Computed values

(2×1) Si(100) with Cl on every dimer atom, one each, etch step (*Si)2(*SiCl)GeCl + HCl(g) → (*Si)(*SiCl)GeCl2 + *SiH (HCl breaking the Ge-Si back bond; Ge in place of the reacting Si atom), cell area 1.18 nm² by RPBE//r2SCAN+rVV10 (remark: not checked against measurements) -> adsorption energy before reaction (negative if bound) 0.05 eV, energy of the product relative to the separated reactants 1.21 eV
Ar–In pair (neutral atoms, isolated), pair energy minus the sum of the isolated-atom energies, lowest state found by scalar-relativistic Hartree-Fock (remark: not checked against measurements) -> interatomic potential at 1.2 Å 69.35 eV, interatomic potential at 1.3 Å 48.71 eV, interatomic potential at 1.4 Å 34.24 eV, interatomic potential at 1.5 Å 24.07 eV, interatomic potential at 1.6 Å 16.96 eV, interatomic potential at 1.8 Å 8.583 eV